Relaxed structures from a DFT study of Rh at the Σ17 (530)[001] symmetric tilt grain boundary in bcc Mo

They can include metastable forms and reference structures, such as a clean host or a free molecule. Learned potentials proposed many of the starting structures, and made any amorphous part.

A periodic cell (Mo143Rh), relaxed in r2SCAN with the first 24 atoms held:
144
Lattice="9.4523 0 0 4.7262 9.186 0 0 0 26.3686" pbc="T T T"
Mo 3.284 4.9 0.523
Mo 6.435 4.9 0.523
Mo 9.585 4.9 0.523
Mo 4.811 7.105 0.649
Mo 7.962 7.105 0.649
Mo 11.112 7.105 0.649
Mo 2.116 0.154 1.606
Mo 5.267 0.154 1.606
Mo 8.418 0.154 1.606
Mo 3.649 2.293 1.946
Mo 6.8 2.293 1.946
Mo 9.951 2.293 1.946
Mo 6.012 6.886 24.422
Mo 9.163 6.886 24.422
Mo 12.314 6.886 24.422
Mo 4.479 4.747 24.763
Mo 7.63 4.747 24.763
Mo 10.781 4.747 24.763
Mo 2.448 2.512 25.72
Mo 5.598 2.512 25.72
Mo 8.749 2.512 25.72
Mo 0.921 0.307 25.845
Mo 4.072 0.307 25.845
Mo 7.223 0.307 25.845
Mo 5.051 4.434 2.584
Mo 8.202 4.434 2.584
Mo 11.353 4.434 2.583
Mo 3.487 6.627 3.044
Mo 6.638 6.626 3.043
Mo 9.789 6.627 3.043
Mo 5.148 8.741 3.644
Mo 8.299 8.742 3.646
Mo 11.449 8.742 3.645
Mo 1.993 1.755 4.18
Mo 5.144 1.754 4.18
Mo 8.296 1.754 4.181
Mo 3.545 3.895 4.705
Mo 6.695 3.894 4.703
Mo 9.846 3.896 4.705
Mo 5.117 6.054 5.24
Mo 8.268 6.054 5.239
Mo 11.418 6.054 5.238
Mo 6.703 8.206 5.791
Mo 9.855 8.205 5.796
Mo 13.005 8.203 5.795
Mo 3.555 1.18 6.323
Mo 6.706 1.181 6.319
Mo 9.854 1.18 6.32
Mo 1.968 3.338 6.878
Mo 5.119 3.337 6.88
Mo 8.271 3.34 6.876
Mo 3.546 5.496 7.402
Mo 6.697 5.497 7.396
Mo 9.85 5.499 7.404
Mo 8.289 7.645 7.949
Mo 5.136 7.646 7.952
Mo 11.438 7.648 7.952
Mo 1.984 0.628 8.487
Mo 5.145 0.625 8.503
Mo 8.292 0.63 8.487
Mo 3.529 2.751 9.031
Mo 6.67 2.762 9.024
Mo 9.827 2.76 9.026
Mo 5.09 4.959 9.547
Mo 8.239 4.965 9.54
Mo 11.39 4.965 9.545
Mo 6.764 7.076 10.144
Mo 13.061 7.088 10.149
Mo 9.925 7.085 10.163
Mo 0.5 0.07 10.599
Mo 3.64 0.061 10.579
Mo 6.802 0.083 10.593
Mo 1.846 2.223 11.284
Mo 4.995 2.188 11.317
Mo 8.147 2.221 11.274
Mo 3.384 4.359 11.562
Mo 6.523 4.361 11.578
Mo 9.662 4.383 11.578
Mo 8.579 6.6 12.495
Mo 5.474 6.624 12.589
Rh 10.23 8.72 12.644
Mo 13.308 8.796 12.649
Mo 7.054 8.825 12.656
Mo 11.836 6.565 12.759
Mo 4.538 4.284 13.716
Mo 7.692 4.282 13.722
Mo 10.847 4.289 13.712
Mo 6.096 2.105 13.94
Mo 9.252 2.108 13.929
Mo 2.939 2.129 13.958
Mo 5.766 9.089 14.746
Mo 8.921 9.111 14.716
Mo 12.087 9.101 14.766
Mo 4.245 6.937 15.147
Mo 10.536 6.947 15.126
Mo 7.403 6.952 15.127
Mo 2.802 4.807 15.762
Mo 5.953 4.799 15.758
Mo 9.104 4.797 15.764
Mo 7.516 2.592 16.24
Mo 10.668 2.594 16.245
Mo 4.37 2.605 16.25
Mo 2.733 0.466 16.804
Mo 5.868 0.461 16.798
Mo 9.033 0.465 16.822
Mo 5.884 7.464 17.349
Mo 9.032 7.467 17.34
Mo 12.183 7.466 17.35
Mo 4.331 5.312 17.889
Mo 7.482 5.311 17.881
Mo 10.632 5.313 17.88
Mo 2.757 3.143 18.418
Mo 5.908 3.141 18.416
Mo 9.059 3.143 18.422
Mo 1.174 0.984 18.972
Mo 4.322 0.984 18.97
Mo 7.472 0.984 18.97
Mo 4.324 8.008 19.5
Mo 7.475 8.006 19.493
Mo 10.623 8.005 19.495
Mo 9.058 5.844 20.049
Mo 12.208 5.844 20.049
Mo 5.907 5.843 20.05
Mo 4.331 3.671 20.579
Mo 7.482 3.673 20.578
Mo 10.632 3.674 20.577
Mo 2.748 1.514 21.13
Mo 5.899 1.515 21.132
Mo 9.05 1.515 21.134
Mo 5.9 8.537 21.668
Mo 9.05 8.537 21.667
Mo 12.201 8.537 21.668
Mo 4.355 6.386 22.193
Mo 7.507 6.387 22.193
Mo 10.657 6.387 22.194
Mo 2.785 4.184 22.719
Mo 5.936 4.184 22.72
Mo 9.086 4.185 22.719
Mo 1.117 2.059 23.327
Mo 4.268 2.059 23.328
Mo 7.419 2.059 23.328
Mo 7.412 9.049 23.785
Mo 10.563 9.049 23.786
Mo 13.714 9.048 23.786

A periodic cell (Mo143Rh), relaxed in r2SCAN with the first 24 atoms held:
144
Lattice="9.4523 0 0 4.7262 9.186 0 0 0 26.3686" pbc="T T T"
Mo 3.284 4.9 0.523
Mo 6.435 4.9 0.523
Mo 9.585 4.9 0.523
Mo 4.811 7.105 0.649
Mo 7.962 7.105 0.649
Mo 11.112 7.105 0.649
Mo 2.116 0.154 1.606
Mo 5.267 0.154 1.606
Mo 8.418 0.154 1.606
Mo 3.649 2.293 1.946
Mo 6.8 2.293 1.946
Mo 9.951 2.293 1.946
Mo 6.012 6.886 24.422
Mo 9.163 6.886 24.422
Mo 12.314 6.886 24.422
Mo 4.479 4.747 24.763
Mo 7.63 4.747 24.763
Mo 10.781 4.747 24.763
Mo 2.448 2.512 25.72
Mo 5.598 2.512 25.72
Mo 8.749 2.512 25.72
Mo 0.921 0.307 25.845
Mo 4.072 0.307 25.845
Mo 7.223 0.307 25.845
Mo 5.052 4.412 2.582
Mo 8.204 4.414 2.584
Mo 11.354 4.414 2.584
Mo 3.491 6.606 3.043
Mo 6.641 6.604 3.043
Mo 9.793 6.605 3.042
Mo 5.144 8.715 3.643
Mo 8.296 8.711 3.639
Mo 11.447 8.712 3.641
Mo 1.988 1.722 4.188
Mo 5.14 1.721 4.187
Mo 8.291 1.72 4.185
Mo 3.541 3.858 4.705
Mo 6.693 3.854 4.708
Mo 9.842 3.855 4.711
Mo 5.111 6.006 5.236
Mo 8.261 6.008 5.237
Mo 11.412 6.004 5.238
Mo 6.701 8.154 5.789
Mo 9.851 8.151 5.794
Mo 13.002 8.153 5.793
Mo 3.55 1.129 6.316
Mo 6.701 1.126 6.322
Mo 9.849 1.131 6.329
Mo 1.957 3.276 6.892
Mo 5.111 3.277 6.885
Mo 8.261 3.276 6.885
Mo 3.541 5.429 7.406
Mo 6.683 5.433 7.396
Mo 9.837 5.425 7.416
Mo 5.136 7.564 7.933
Mo 8.292 7.566 7.936
Mo 11.433 7.551 7.934
Mo 1.995 0.564 8.474
Mo 5.141 0.56 8.477
Mo 8.294 0.569 8.487
Mo 3.505 2.678 9.051
Mo 6.661 2.682 9.057
Mo 9.798 2.685 9.085
Mo 8.198 4.886 9.523
Mo 5.057 4.87 9.554
Mo 11.36 4.863 9.553
Mo 6.787 6.984 10.149
Mo 9.925 6.949 10.193
Mo 3.624 6.977 10.165
Mo 5.266 9.141 10.519
Mo 8.411 9.127 10.533
Mo 11.535 9.103 10.501
Mo 1.754 2.095 11.353
Mo 4.902 2.141 11.37
Mo 7.976 2.041 11.579
Rh 9.529 4.222 11.552
Mo 3.309 4.315 11.589
Mo 6.498 4.302 11.576
Mo 7.182 8.825 12.646
Mo 13.492 8.838 12.635
Mo 10.329 8.858 12.647
Mo 5.575 6.628 12.656
Mo 11.914 6.674 12.749
Mo 8.755 6.653 12.802
Mo 4.507 4.357 13.71
Mo 7.638 4.372 13.732
Mo 10.802 4.373 13.666
Mo 2.867 2.232 14.01
Mo 6.026 2.226 14.039
Mo 9.188 2.229 14.037
Mo 1.098 0.024 14.711
Mo 4.246 0.039 14.72
Mo 7.4 0.044 14.707
Mo 4.268 7.027 15.141
Mo 7.42 7.028 15.141
Mo 10.567 7.042 15.147
Mo 2.785 4.894 15.733
Mo 9.112 4.893 15.739
Mo 5.942 4.895 15.765
Mo 4.36 2.69 16.272
Mo 7.516 2.691 16.275
Mo 10.666 2.691 16.259
Mo 2.751 0.538 16.813
Mo 5.905 0.54 16.815
Mo 9.054 0.536 16.811
Mo 5.896 7.549 17.345
Mo 9.05 7.547 17.342
Mo 12.199 7.547 17.336
Mo 4.336 5.388 17.886
Mo 7.491 5.388 17.885
Mo 10.641 5.387 17.883
Mo 2.763 3.215 18.418
Mo 5.913 3.214 18.428
Mo 9.066 3.212 18.421
Mo 1.176 1.045 18.974
Mo 4.329 1.043 18.975
Mo 7.479 1.043 18.974
Mo 4.331 8.064 19.497
Mo 7.481 8.062 19.499
Mo 10.633 8.062 19.5
Mo 12.213 5.898 20.048
Mo 5.91 5.898 20.052
Mo 9.063 5.898 20.05
Mo 4.335 3.72 20.58
Mo 7.486 3.722 20.58
Mo 10.637 3.721 20.579
Mo 2.752 1.556 21.134
Mo 5.903 1.556 21.136
Mo 9.054 1.555 21.135
Mo 5.902 8.574 21.669
Mo 9.052 8.574 21.669
Mo 12.203 8.574 21.669
Mo 4.362 6.418 22.195
Mo 7.513 6.418 22.197
Mo 10.663 6.418 22.196
Mo 2.788 4.212 22.716
Mo 5.938 4.213 22.717
Mo 9.089 4.212 22.715
Mo 1.116 2.08 23.328
Mo 4.267 2.079 23.328
Mo 7.417 2.08 23.329
Mo 7.411 9.067 23.786
Mo 10.562 9.066 23.785
Mo 13.713 9.066 23.786

A periodic cell (Mo143Rh), relaxed in r2SCAN with the first 24 atoms held:
144
Lattice="9.4523 0 0 4.7262 9.186 0 0 0 26.3686" pbc="T T T"
Mo 3.284 4.9 0.523
Mo 6.435 4.9 0.523
Mo 9.585 4.9 0.523
Mo 4.811 7.105 0.649
Mo 7.962 7.105 0.649
Mo 11.112 7.105 0.649
Mo 2.116 0.154 1.606
Mo 5.267 0.154 1.606
Mo 8.418 0.154 1.606
Mo 3.649 2.293 1.946
Mo 6.8 2.293 1.946
Mo 9.951 2.293 1.946
Mo 6.012 6.886 24.422
Mo 9.163 6.886 24.422
Mo 12.314 6.886 24.422
Mo 4.479 4.747 24.763
Mo 7.63 4.747 24.763
Mo 10.781 4.747 24.763
Mo 2.448 2.512 25.72
Mo 5.598 2.512 25.72
Mo 8.749 2.512 25.72
Mo 0.921 0.307 25.845
Mo 4.072 0.307 25.845
Mo 7.223 0.307 25.845
Mo 5.05 4.441 2.582
Mo 8.199 4.439 2.581
Mo 11.351 4.44 2.583
Mo 3.485 6.635 3.043
Mo 6.636 6.636 3.046
Mo 9.787 6.633 3.042
Mo 5.146 8.753 3.647
Mo 8.296 8.753 3.647
Mo 11.447 8.752 3.645
Mo 1.991 1.765 4.179
Mo 5.144 1.767 4.175
Mo 8.293 1.765 4.179
Mo 3.539 3.908 4.703
Mo 6.691 3.908 4.703
Mo 9.843 3.908 4.705
Mo 5.113 6.07 5.235
Mo 8.262 6.068 5.234
Mo 11.413 6.069 5.237
Mo 6.698 8.225 5.799
Mo 9.849 8.22 5.79
Mo 13.001 8.219 5.792
Mo 3.547 1.202 6.324
Mo 6.699 1.198 6.319
Mo 9.85 1.201 6.324
Mo 1.963 3.357 6.88
Mo 5.119 3.361 6.866
Mo 8.262 3.36 6.87
Mo 3.541 5.514 7.401
Mo 6.691 5.518 7.396
Mo 9.844 5.514 7.398
Mo 5.13 7.672 7.944
Mo 8.28 7.665 7.94
Mo 11.431 7.668 7.952
Mo 5.13 0.649 8.481
Mo 8.282 0.65 8.488
Mo 1.976 0.657 8.501
Mo 3.525 2.784 9.04
Mo 6.665 2.786 9.022
Mo 9.816 2.785 9.027
Mo 5.085 4.993 9.542
Mo 8.236 4.997 9.544
Mo 11.383 4.981 9.545
Mo 6.757 7.114 10.148
Mo 9.919 7.098 10.138
Mo 13.06 7.107 10.144
Mo 0.476 0.086 10.588
Mo 3.649 0.075 10.572
Mo 6.78 0.12 10.588
Rh 1.905 2.218 11.338
Mo 4.964 2.264 11.258
Mo 8.19 2.265 11.257
Mo 3.392 4.447 11.572
Mo 6.534 4.406 11.57
Mo 9.668 4.421 11.56
Mo 5.472 6.677 12.6
Mo 8.597 6.673 12.552
Mo 11.75 6.663 12.551
Mo 6.982 8.922 12.638
Mo 10.146 8.863 12.648
Mo 13.294 8.859 12.639
Mo 4.565 4.271 13.691
Mo 7.724 4.29 13.694
Mo 10.887 4.26 13.689
Mo 6.167 2.104 13.888
Mo 9.297 2.094 13.909
Mo 2.97 2.079 13.998
Mo 5.771 9.065 14.766
Mo 8.915 9.065 14.772
Mo 12.069 9.06 14.768
Mo 4.235 6.91 15.124
Mo 7.384 6.915 15.114
Mo 10.538 6.903 15.12
Mo 5.963 4.77 15.75
Mo 2.812 4.774 15.757
Mo 9.121 4.765 15.75
Mo 4.386 2.574 16.239
Mo 7.529 2.571 16.23
Mo 10.683 2.57 16.245
Mo 2.73 0.436 16.831
Mo 5.881 0.439 16.819
Mo 9.032 0.439 16.821
Mo 9.033 7.43 17.349
Mo 5.885 7.434 17.351
Mo 12.185 7.434 17.353
Mo 4.335 5.287 17.879
Mo 7.486 5.286 17.877
Mo 10.636 5.285 17.878
Mo 2.762 3.12 18.419
Mo 5.913 3.121 18.418
Mo 9.063 3.121 18.417
Mo 1.175 0.962 18.976
Mo 4.327 0.964 18.972
Mo 7.478 0.964 18.973
Mo 4.327 7.985 19.496
Mo 7.478 7.983 19.499
Mo 10.628 7.984 19.493
Mo 5.91 5.824 20.049
Mo 9.06 5.823 20.049
Mo 12.211 5.824 20.05
Mo 4.333 3.657 20.579
Mo 7.484 3.657 20.577
Mo 10.634 3.657 20.578
Mo 2.75 1.5 21.132
Mo 5.901 1.499 21.132
Mo 9.051 1.5 21.131
Mo 5.901 8.523 21.669
Mo 9.052 8.523 21.669
Mo 12.203 8.523 21.669
Mo 4.357 6.375 22.192
Mo 7.508 6.375 22.192
Mo 10.659 6.376 22.192
Mo 2.786 4.175 22.721
Mo 5.936 4.175 22.72
Mo 9.088 4.175 22.721
Mo 1.119 2.052 23.329
Mo 4.27 2.052 23.328
Mo 7.42 2.051 23.328
Mo 7.414 9.041 23.786
Mo 10.565 9.041 23.785
Mo 13.715 9.041 23.786

A periodic cell (Mo143Rh), relaxed in r2SCAN with the first 24 atoms held:
144
Lattice="9.4523 0 0 4.7262 9.186 0 0 0 26.3686" pbc="T T T"
Mo 3.284 4.9 0.523
Mo 6.435 4.9 0.523
Mo 9.585 4.9 0.523
Mo 4.811 7.105 0.649
Mo 7.962 7.105 0.649
Mo 11.112 7.105 0.649
Mo 2.116 0.154 1.606
Mo 5.267 0.154 1.606
Mo 8.418 0.154 1.606
Mo 3.649 2.293 1.946
Mo 6.8 2.293 1.946
Mo 9.951 2.293 1.946
Mo 6.012 6.886 24.422
Mo 9.163 6.886 24.422
Mo 12.314 6.886 24.422
Mo 4.479 4.747 24.763
Mo 7.63 4.747 24.763
Mo 10.781 4.747 24.763
Mo 2.448 2.512 25.72
Mo 5.598 2.512 25.72
Mo 8.749 2.512 25.72
Mo 0.921 0.307 25.845
Mo 4.072 0.307 25.845
Mo 7.223 0.307 25.845
Mo 5.045 4.45 2.58
Mo 8.197 4.45 2.582
Mo 11.347 4.451 2.582
Mo 3.48 6.647 3.045
Mo 6.629 6.646 3.043
Mo 9.781 6.647 3.043
Mo 5.143 8.769 3.648
Mo 8.294 8.767 3.647
Mo 11.446 8.768 3.647
Mo 1.99 1.784 4.176
Mo 5.14 1.784 4.176
Mo 8.29 1.784 4.18
Mo 3.539 3.931 4.701
Mo 6.69 3.933 4.703
Mo 9.84 3.931 4.701
Mo 5.111 6.093 5.231
Mo 8.263 6.092 5.237
Mo 11.413 6.093 5.235
Mo 6.699 8.249 5.792
Mo 9.848 8.25 5.792
Mo 13 8.249 5.794
Mo 3.548 1.231 6.316
Mo 6.7 1.232 6.316
Mo 9.848 1.235 6.319
Mo 1.962 3.392 6.873
Mo 5.113 3.391 6.873
Mo 8.264 3.393 6.878
Mo 3.538 5.554 7.399
Mo 6.69 5.558 7.401
Mo 9.841 5.556 7.399
Mo 5.118 7.714 7.938
Mo 11.43 7.714 7.936
Mo 8.273 7.71 7.951
Mo 1.969 0.689 8.487
Mo 5.121 0.687 8.488
Mo 8.273 0.691 8.487
Mo 3.522 2.84 9.02
Mo 6.672 2.838 9.017
Mo 9.821 2.848 9.028
Mo 11.393 5.034 9.55
Mo 5.099 5.03 9.553
Mo 8.249 5.032 9.554
Mo 6.733 7.157 10.134
Mo 9.912 7.152 10.124
Mo 13.053 7.154 10.134
Mo 0.455 0.172 10.601
Mo 3.606 0.166 10.593
Mo 6.753 0.177 10.606
Mo 1.872 2.326 11.234
Mo 8.18 2.326 11.25
Mo 5.017 2.296 11.256
Mo 6.547 4.431 11.61
Mo 3.409 4.475 11.6
Mo 9.697 4.491 11.63
Rh 8.318 6.695 12.345
Mo 11.604 6.695 12.43
Mo 5.403 6.69 12.491
Mo 10.084 8.842 12.637
Mo 13.22 8.86 12.639
Mo 6.898 8.959 12.648
Mo 10.973 4.209 13.707
Mo 4.648 4.258 13.712
Mo 7.872 4.334 13.706
Mo 3.075 2.062 13.838
Mo 6.236 2.087 13.806
Mo 9.366 2.065 13.841
Mo 5.749 8.985 14.781
Mo 8.896 8.992 14.78
Mo 12.042 8.994 14.773
Mo 7.396 6.827 15.11
Mo 10.517 6.822 15.095
Mo 4.216 6.852 15.105
Mo 2.852 4.693 15.782
Mo 6.007 4.697 15.777
Mo 9.161 4.678 15.804
Mo 4.409 2.505 16.225
Mo 7.554 2.512 16.208
Mo 10.708 2.497 16.237
Mo 2.729 0.384 16.822
Mo 5.876 0.382 16.814
Mo 9.028 0.388 16.819
Mo 5.886 7.373 17.346
Mo 9.039 7.368 17.345
Mo 12.19 7.375 17.343
Mo 4.352 5.234 17.881
Mo 7.498 5.231 17.888
Mo 10.656 5.231 17.892
Mo 2.776 3.065 18.425
Mo 5.927 3.065 18.421
Mo 9.075 3.063 18.43
Mo 1.187 0.914 18.971
Mo 4.338 0.914 18.968
Mo 7.488 0.917 18.967
Mo 4.337 7.942 19.492
Mo 7.487 7.941 19.493
Mo 10.638 7.942 19.491
Mo 5.919 5.786 20.051
Mo 9.07 5.785 20.054
Mo 12.221 5.786 20.054
Mo 4.342 3.62 20.577
Mo 7.492 3.62 20.58
Mo 10.643 3.619 20.581
Mo 2.756 1.468 21.131
Mo 5.907 1.468 21.131
Mo 9.058 1.467 21.132
Mo 5.908 8.495 21.667
Mo 9.06 8.495 21.667
Mo 12.21 8.495 21.666
Mo 4.361 6.352 22.19
Mo 7.511 6.353 22.191
Mo 10.663 6.353 22.19
Mo 2.791 4.153 22.726
Mo 5.941 4.154 22.725
Mo 9.092 4.154 22.725
Mo 1.127 2.035 23.329
Mo 4.277 2.036 23.329
Mo 7.427 2.035 23.33
Mo 7.419 9.029 23.785
Mo 10.569 9.028 23.786
Mo 13.72 9.028 23.786

A periodic cell (Mo143Rh), relaxed in r2SCAN with the first 24 atoms held:
144
Lattice="9.4523 0 0 4.7262 9.186 0 0 0 26.3686" pbc="T T T"
Mo 3.284 4.9 0.523
Mo 6.435 4.9 0.523
Mo 9.585 4.9 0.523
Mo 4.811 7.105 0.649
Mo 7.962 7.105 0.649
Mo 11.112 7.105 0.649
Mo 2.116 0.154 1.606
Mo 5.267 0.154 1.606
Mo 8.418 0.154 1.606
Mo 3.649 2.293 1.946
Mo 6.8 2.293 1.946
Mo 9.951 2.293 1.946
Mo 6.012 6.886 24.422
Mo 9.163 6.886 24.422
Mo 12.314 6.886 24.422
Mo 4.479 4.747 24.763
Mo 7.63 4.747 24.763
Mo 10.781 4.747 24.763
Mo 2.448 2.512 25.72
Mo 5.598 2.512 25.72
Mo 8.749 2.512 25.72
Mo 0.921 0.307 25.845
Mo 4.072 0.307 25.845
Mo 7.223 0.307 25.845
Mo 5.05 4.44 2.583
Mo 8.201 4.441 2.584
Mo 11.352 4.441 2.585
Mo 3.486 6.634 3.042
Mo 6.634 6.635 3.039
Mo 9.788 6.633 3.042
Mo 5.147 8.749 3.646
Mo 8.3 8.75 3.649
Mo 11.448 8.749 3.647
Mo 1.992 1.762 4.174
Mo 5.144 1.763 4.181
Mo 8.296 1.763 4.175
Mo 3.545 3.905 4.7
Mo 6.694 3.904 4.699
Mo 9.846 3.91 4.709
Mo 5.114 6.067 5.24
Mo 8.268 6.07 5.242
Mo 11.418 6.07 5.242
Mo 6.7 8.22 5.786
Mo 9.855 8.215 5.798
Mo 13.007 8.219 5.787
Mo 3.555 1.189 6.32
Mo 6.707 1.189 6.32
Mo 9.855 1.192 6.319
Mo 5.118 3.347 6.878
Mo 1.969 3.352 6.865
Mo 8.27 3.35 6.863
Mo 3.546 5.517 7.395
Mo 6.697 5.516 7.392
Mo 9.851 5.53 7.413
Mo 5.14 7.671 7.955
Mo 8.284 7.67 7.963
Mo 11.448 7.672 7.955
Mo 1.98 0.649 8.49
Mo 5.138 0.622 8.503
Mo 8.278 0.646 8.492
Mo 3.53 2.778 9.014
Mo 6.666 2.782 9.009
Mo 9.827 2.787 9.007
Mo 5.092 5.005 9.532
Mo 8.222 4.965 9.499
Mo 11.409 4.966 9.513
Mo 6.799 7.106 10.149
Rh 9.894 7.065 10.239
Mo 13.027 7.107 10.156
Mo 0.488 0.112 10.597
Mo 3.628 0.126 10.595
Mo 6.803 0.142 10.616
Mo 5.012 2.266 11.248
Mo 8.171 2.297 11.239
Mo 1.841 2.286 11.262
Mo 3.389 4.414 11.548
Mo 9.699 4.463 11.522
Mo 6.537 4.429 11.561
Mo 5.473 6.679 12.538
Mo 10.114 8.767 12.628
Mo 7.008 8.861 12.636
Mo 13.266 8.865 12.642
Mo 11.822 6.622 12.729
Mo 8.689 6.555 12.872
Mo 4.572 4.3 13.695
Mo 7.715 4.263 13.703
Mo 10.849 4.295 13.681
Mo 6.179 2.06 13.834
Mo 9.342 2.09 13.834
Mo 3.033 2.114 13.869
Mo 5.783 9.062 14.767
Mo 8.936 9.087 14.775
Mo 12.076 9.063 14.783
Mo 4.244 6.919 15.132
Mo 7.379 6.924 15.147
Mo 10.542 6.923 15.167
Mo 2.81 4.772 15.741
Mo 9.114 4.767 15.749
Mo 5.962 4.759 15.758
Mo 4.381 2.58 16.225
Mo 7.533 2.564 16.226
Mo 10.684 2.58 16.221
Mo 2.734 0.449 16.821
Mo 5.883 0.447 16.826
Mo 9.037 0.447 16.818
Mo 5.887 7.434 17.359
Mo 9.038 7.439 17.361
Mo 12.193 7.436 17.361
Mo 4.335 5.288 17.879
Mo 7.487 5.287 17.88
Mo 10.639 5.285 17.882
Mo 2.761 3.127 18.413
Mo 5.913 3.123 18.416
Mo 9.064 3.123 18.415
Mo 1.178 0.97 18.97
Mo 4.329 0.97 18.972
Mo 7.481 0.969 18.973
Mo 4.33 7.989 19.496
Mo 7.478 7.988 19.499
Mo 10.632 7.989 19.5
Mo 5.911 5.823 20.054
Mo 9.062 5.825 20.052
Mo 12.212 5.824 20.052
Mo 4.334 3.659 20.578
Mo 7.486 3.66 20.577
Mo 10.636 3.658 20.578
Mo 2.75 1.504 21.13
Mo 5.901 1.503 21.132
Mo 9.052 1.503 21.13
Mo 5.903 8.527 21.667
Mo 9.054 8.526 21.669
Mo 12.204 8.526 21.67
Mo 4.359 6.378 22.193
Mo 7.509 6.378 22.194
Mo 10.66 6.377 22.194
Mo 2.788 4.176 22.721
Mo 5.938 4.176 22.722
Mo 9.089 4.176 22.721
Mo 1.122 2.053 23.328
Mo 4.273 2.053 23.328
Mo 7.424 2.054 23.328
Mo 7.414 9.043 23.785
Mo 10.565 9.043 23.785
Mo 13.716 9.043 23.785

A periodic cell (Mo143Rh), relaxed in r2SCAN with the first 24 atoms held:
144
Lattice="9.4523 0 0 4.7262 9.186 0 0 0 26.3686" pbc="T T T"
Mo 3.284 4.9 0.523
Mo 6.435 4.9 0.523
Mo 9.585 4.9 0.523
Mo 4.811 7.105 0.649
Mo 7.962 7.105 0.649
Mo 11.112 7.105 0.649
Mo 2.116 0.154 1.606
Mo 5.267 0.154 1.606
Mo 8.418 0.154 1.606
Mo 3.649 2.293 1.946
Mo 6.8 2.293 1.946
Mo 9.951 2.293 1.946
Mo 6.012 6.886 24.422
Mo 9.163 6.886 24.422
Mo 12.314 6.886 24.422
Mo 4.479 4.747 24.763
Mo 7.63 4.747 24.763
Mo 10.781 4.747 24.763
Mo 2.448 2.512 25.72
Mo 5.598 2.512 25.72
Mo 8.749 2.512 25.72
Mo 0.921 0.307 25.845
Mo 4.072 0.307 25.845
Mo 7.223 0.307 25.845
Mo 5.053 4.42 2.586
Mo 8.203 4.417 2.584
Mo 11.355 4.415 2.583
Mo 3.494 6.607 3.043
Mo 6.642 6.607 3.043
Mo 9.793 6.605 3.044
Mo 5.147 8.716 3.641
Mo 8.297 8.714 3.639
Mo 11.45 8.715 3.638
Mo 1.992 1.726 4.182
Mo 5.143 1.727 4.182
Mo 8.295 1.727 4.186
Mo 3.543 3.864 4.708
Mo 6.694 3.864 4.706
Mo 9.843 3.86 4.711
Mo 5.112 6.017 5.25
Mo 8.261 6.012 5.241
Mo 11.413 6.012 5.234
Mo 6.699 8.154 5.792
Mo 9.851 8.153 5.789
Mo 13.003 8.156 5.794
Mo 3.554 1.137 6.307
Mo 6.694 1.138 6.305
Mo 9.853 1.136 6.324
Mo 1.957 3.29 6.879
Mo 5.114 3.289 6.881
Mo 8.263 3.287 6.891
Mo 3.542 5.436 7.412
Mo 6.692 5.438 7.417
Mo 9.838 5.429 7.416
Mo 8.276 7.572 7.94
Mo 11.436 7.567 7.927
Mo 5.135 7.593 7.961
Mo 2.027 0.602 8.433
Mo 8.262 0.588 8.448
Mo 5.148 0.569 8.468
Mo 9.802 2.644 9.081
Mo 3.498 2.681 9.051
Mo 6.656 2.68 9.057
Mo 5.062 4.891 9.553
Mo 8.216 4.87 9.563
Mo 11.352 4.852 9.553
Mo 3.606 6.953 10.16
Mo 6.754 7.012 10.179
Mo 9.922 7.003 10.15
Rh 0.485 0.006 10.385
Mo 11.549 9.131 10.504
Mo 8.389 9.161 10.503
Mo 4.868 2.155 11.362
Mo 7.982 2.107 11.531
Mo 1.642 2.09 11.616
Mo 3.308 4.32 11.584
Mo 6.484 4.31 11.585
Mo 9.643 4.299 11.604
Mo 8.7 6.632 12.624
Mo 7.196 8.804 12.626
Mo 13.558 8.8 12.589
Mo 10.339 8.869 12.627
Mo 11.865 6.693 12.672
Mo 5.579 6.582 12.799
Mo 4.492 4.333 13.723
Mo 7.649 4.37 13.734
Mo 10.809 4.384 13.743
Mo 2.883 2.213 14.024
Mo 6.031 2.209 14.036
Mo 9.184 2.227 14.037
Mo 1.096 0.029 14.675
Mo 4.252 0.008 14.704
Mo 7.42 0.024 14.661
Mo 4.269 7.023 15.137
Mo 7.422 7.019 15.139
Mo 10.575 7.027 15.126
Mo 2.805 4.88 15.776
Mo 5.952 4.885 15.765
Mo 9.104 4.883 15.773
Mo 4.374 2.666 16.28
Mo 7.517 2.673 16.275
Mo 10.673 2.675 16.277
Mo 2.758 0.524 16.804
Mo 5.918 0.524 16.802
Mo 9.064 0.525 16.799
Mo 5.904 7.544 17.333
Mo 9.057 7.542 17.341
Mo 12.206 7.547 17.334
Mo 4.346 5.379 17.889
Mo 7.495 5.379 17.89
Mo 10.645 5.379 17.891
Mo 2.77 3.198 18.428
Mo 5.92 3.2 18.425
Mo 9.07 3.198 18.428
Mo 1.184 1.034 18.975
Mo 4.337 1.032 18.975
Mo 7.487 1.033 18.972
Mo 4.336 8.056 19.497
Mo 7.489 8.056 19.497
Mo 10.639 8.055 19.495
Mo 5.918 5.892 20.049
Mo 9.068 5.89 20.052
Mo 12.219 5.892 20.05
Mo 4.34 3.714 20.582
Mo 7.491 3.714 20.582
Mo 10.642 3.714 20.581
Mo 2.755 1.549 21.137
Mo 5.906 1.55 21.134
Mo 9.057 1.549 21.135
Mo 5.905 8.568 21.669
Mo 9.056 8.569 21.669
Mo 12.207 8.569 21.668
Mo 4.364 6.414 22.196
Mo 7.515 6.415 22.197
Mo 10.666 6.415 22.196
Mo 2.789 4.209 22.717
Mo 5.94 4.208 22.717
Mo 9.091 4.208 22.717
Mo 1.12 2.076 23.328
Mo 4.269 2.076 23.328
Mo 7.42 2.076 23.329
Mo 7.414 9.064 23.787
Mo 10.565 9.064 23.786
Mo 13.716 9.064 23.786
